DFT results

Within DFT (PBEsol), CuAl2-type dimolybdenum boride ((100) plane strained biaxially by -3%) is found to have a total energy per atom referenced to zero strain of 38.68 meV atom⁻¹ and a direction-averaged in-plane stress σ_ip (positive for tension) of -17.73 GPa.
Within PET-OMat-S (machine-learned potential), Au2CuSn4 in C2/m (+4.5% biaxial strain in the (010) plane) is found to have a total energy per atom referenced to zero strain of 14.23 meV atom⁻¹ and a direction-averaged in-plane stress σ_ip (positive for tension) of 1.791 GPa.
Al1 Co7 in Fm-3m, #225 ((001) plane strained biaxially by +2.25%) was studied in PET-OMat-S (machine-learned potential), where its total energy per atom referenced to zero strain equals 5.184 meV atom⁻¹ and its direction-averaged in-plane stress σ_ip (positive for tension) equals 2.950 GPa.
Ge4 Hf1 Ta4 Ti1 Zr2 in P4mm, #99 (+1% axial strain in the [100] direction) was studied in PET-MAD-S 1.6 (machine-learned potential), where its total energy per atom referenced to zero strain equals -0.194 meV atom⁻¹ and its axial stress under uniaxial loading (tensile positive) equals -0.274 GPa.
Within DFT (LDA), ordered InSb0.5As0.5 in P-4m2, #115 (-0.5% axial strain in the [110] direction) is found to have a total energy per atom referenced to zero strain of 0.061 meV atom⁻¹ and an axial stress under uniaxial loading (tensile positive) of -0.164 GPa.
Within SevenNet-l3i5 (machine-learned potential), Fe3Al (triiron aluminide) in I4/mmm, #139 ((001) plane strained biaxially by -3%, remaining dimensions unchanged) is found to have a total energy per atom referenced to zero strain of 27.69 meV atom⁻¹ and a direction-averaged in-plane stress σ_ip (positive for tension) of -12.95 GPa.
Within CHGNet 0.3.0 (machine-learned potential), Ir1 Ru2 Ti3 in I4/mmm, #139 ((001) plane strained biaxially by +2.4%, remaining dimensions unchanged) is found to have a total energy per atom referenced to zero strain of 21.04 meV atom⁻¹ and a direction-averaged in-plane stress σ_ip (positive for tension) of 8.657 GPa.
Within PET-OMAD-S (machine-learned potential), Y2NbVO8 in I-4m2 (-0.5% biaxial strain in the (110) plane) is found to have a total energy per atom referenced to zero strain of 0.386 meV atom⁻¹ and a direction-averaged in-plane stress σ_ip (positive for tension) of -0.898 GPa.